Calculated properties

Task: estimate the r2SCAN ΔSCF on r2SCAN+rVV10 geometries result for a surface As atom (bonded to 3 Ga, and to Si of the adsorbate; 0.4 Å below the adsorbate-free surface's top heavy atom) beside reacted Si2Cl6 (split into Cl5Si2 (on As) and Cl (on Ga)) on bare GaAs(110) (coverage 0.74 per nm²) (remark: its lab check passed, but had no case like this; other products may be lower).
Answer: core-level As 3d5/2 binding-energy shift (relative to the substrate's own line) 0.50 eV, initial-state part of the As 3d5/2 shift (relative to the substrate's own line) 0.26 eV and final-state (screening) part of the As 3d5/2 shift (relative to the substrate's own line) 0.24 eV

Task: estimate the r2SCAN ΔSCF on r2SCAN+rVV10 geometries result for a surface As atom (bonded to Ga and In, and to N of the adsorbate; 1.2 Å above the adsorbate-free surface's top heavy atom) beside reacted NF3 (split into F2N (on As) and F (on Ga and In)) on pristine In0.5Ga0.5As(110) (surface concentration Γ = 0.69 nm⁻²) (remark: its lab check passed, but had no case like this; the alloy is an ordered stand-in; other products may be lower).
Answer: core-level As 3d5/2 binding-energy shift (relative to the substrate's own line) 0.55 eV, initial-state part of the As 3d5/2 shift (relative to the substrate's own line) 0.18 eV and final-state (screening) part of the As 3d5/2 shift (relative to the substrate's own line) 0.37 eV